Q: What does RPBE//rev-vdW-DF2 give for the reaction Ti(HBr)(NH)Br3* → Ti(NH)Br3* + HBr* on N/Ti-terminated TiN(100) (remark: freeing the products takes more than this barrier; a reactant or product has no intact minimum; the top lies below the separated reactants or products)?
A: The activation energy from the adsorbed reactant is -0.06 eV.

Task: estimate the DD-r2SCAN + one-dimensional multiphonon theory with HSE06 coupling result for Os on Ga's site in InGaZnO4 in P2/m (with its cations ordered, net spin 2 μB at charge +1 and 3 μB at charge 0) (remark: a lower electronic state was found; other routes probably dominate; near or past the s-wave limit, so it only shows fast capture; such values missed their lab check badly, and real capture can be far faster).
Answer: direct multiphonon electron capture cross-section at 300 K, charge state +1 2.3e-13 cm²

Q: What does harmonic transition-state theory on optB88-vdW//rev-vdW-DF2 give for *CH3 decomposition to *CH2 + *H over Ir(111) already covered by 7.8 CH3/nm² (slab area 1.03 × 10⁻¹⁴ cm² per cell) (remark: the same calculation in rev-vdW-DF2 missed its lab check on clean surfaces' barriers; the layer rearranges into a higher form than its reference, and a lower one may exist; an adsorbed state may be short-lived)?
A: The log10 of the reverse rate coefficient in s⁻¹ per surface site at 300 °C, for unit coverages of the reacting species is 10.6.

Q: What does LC-ωPBE-D3(BJ)/SMD//B3LYP-D4 give for the aqueous cleavage of the Si-O bond of Si(OSi(OH)3)F2-OSi(OH)3 (a cluster model of SiO2) by OH⁻ (3 further explicit waters, etchant at 1 mol/L, associative path) (remark: this method missed its lab check; the change with temperature is unreliable)?
A: The per-bond log10 TST rate (rate in s⁻¹) for 1 M etchant at T = 80 °C is 4.9.

Task: estimate the r2SCAN-D4//ωB97X-D3(BJ) result for the gas-phase dissociative ionization e⁻ + Si(NMe2)(OEt) → Si(OEt)⁺ + NMe2 + 2 e⁻ (remark: not checked against measurements).
Answer: thermochemical threshold at 0 K 9.96 eV

Task: estimate the r²SCAN result for an In atom (bonded to 6 O; 3.93 Å from the defect) at an O vacancy holding one H (charge +1; as H on metal; the missing O was bonded to 1 In and 2 Ga; nearest metals Ga at 1.9 Å, Ga at 2.0 Å, In at 2.3 Å, In at 3.3 Å and Ga at 3.5 Å) in amorphous oxide of In and Ga in the atomic ratio 1:2 (remark: such values missed their lab check, which had only other elements; a learned potential made the glass; the sign means little, as η is near 1).
Answer: ¹¹⁵In nuclear quadrupole coupling constant (C_Q) -165 MHz and EFG asymmetry parameter η 0.91

Q: What does DD-PBE0 on HSE06 geometries give for Sc on Si's site in alpha-quartz SiO2 in P3221 (charge 0, spin 1/2, about C1 symmetry, nucleus: O with 1 Si at 1.59 Å and 1 Sc at 1.91 Å, 2.94 Å from the atom with the most spin) (remark: HSE06, which gave the structure, may spread the hole too far; the sign means little, as η is near 1)?
A: The e²qQ/h for ¹⁷O is 1.87 MHz.

Task: estimate the r2SCAN-D4/SMD//B3LYP-D4 result for aqueous-phase scission of the silicon–oxygen bond in Si(OSiH3)F2-OSiH3 (a molecular model for SiO2) by HF (2 additional explicit water molecules, 1 M etchant, associative mechanism) (remark: this method missed its lab check).
Answer: Gibbs energy change ΔG for forming the prereaction complex from the separated reactants at 25 °C 21.9 kJ mol⁻¹, first transition-state free energy with respect to infinitely separated reactants (silicon–fluorine bond formation and hydrogen transfer, 25 °C) 33.2 kJ mol⁻¹, G_rel of the 1st intermediate (adduct, T = 25 °C, referenced to separated reactants) 26.8 kJ mol⁻¹, G_rel of intermediate 2 (adduct, 25 °C, reference: reactants at infinite separation) 28.3 kJ mol⁻¹ and free energy of the product complex with respect to the isolated reactants at 25 °C 34.3 kJ mol⁻¹

Task: estimate the ωB97M-V//PBE0-D3(BJ) result for the gas-phase reaction S(NEtMe)2 → SH(NEtMe) + MeN=CHMe (remark: not checked against measurements).
Answer: 298 K reaction enthalpy 38.0 kJ mol⁻¹, reaction free energy at 298 K and 1 bar -16 kJ mol⁻¹, reaction free energy at 500 K and 1 bar -56 kJ mol⁻¹ and reaction free energy at 700 K and 1 bar -95 kJ mol⁻¹

Task: estimate the HISS + one-dimensional multiphonon theory with HSE06 coupling result for interstitial Ta in diamond cubic Si in Fd-3m (net spin 2 μB at charge +1 and 1 μB at charge 0) (remark: the spin is unsure; from an extrapolated curve; other routes probably dominate; such values missed their lab check badly, and real capture can be far faster).
Answer: direct multiphonon electron capture cross-section at 300 K, charge state +1 3.1e-19 cm²

Q: What does HSE06 on r2SCAN+rVV10 geometries give for multilayer WSe2 (layers: 5, stacking: AbA CaC AcA CbC BcB) (sites labeled bottom to top, uppercase for anions and lowercase for cations) (remark: not checked against measurements)?
A: The average electrostatic potential at the atoms of layer 2 relative to those of layer 1 (layers numbered from the bottom) is 51.1 mV, the average electrostatic potential at the atoms of layer 3 relative to those of layer 2 (layers numbered from the bottom) is 0.2 mV, the average electrostatic potential at the atoms of layer 4 relative to those of layer 3 (layers numbered from the bottom) is -44.8 mV and the average electrostatic potential at the atoms of layer 5 relative to those of layer 4 (layers numbered from the bottom) is -8.2 mV.

Task: estimate the r2SCAN+rVV10//rev-vdW-DF2 result for the surface reaction CH3CHC(ads) + O(ads) → CH2CHC(ads) + OH(ads) on Co(0001) (remark: not checked against measurements).
Answer: ΔE of reaction with adsorbates at infinite separation -0.04 eV